Formula  Symmetry  Case  Method  Remark  Result
Si₄GeSn₃  #35  +3% biaxial strain in the (001) plane  DFT (r2SCAN)  without LO-TO splitting  highest optical phonon frequency at Γ 395 cm^-1
GaAl₄N₂As₃  #119  -  PET-OMat-S (machine-learned potential)  -  lowest Γ-point phonon frequency excluding acoustic modes (imaginary reported as negative) 75.88 cm^-1